formula; symmetry; functional; remark; crystal density [g/cm^3]; mean distance to the closest neighbouring atom [Å]; length of lattice vector a [Å]; lattice parameter b [Å]; unit-cell parameter c [Å]; mean Re-site bond distance (CN = 6) [Å]
orthorhombic Sn2WReS8; Pmm2; DFT-PBEsol; doubtful: the cells may differ in a second way, such as a distortion that only some of them made, so their differences needn't come from the stated change; 5.998; 2.316; 3.157; 9.454; 8.015; 2.361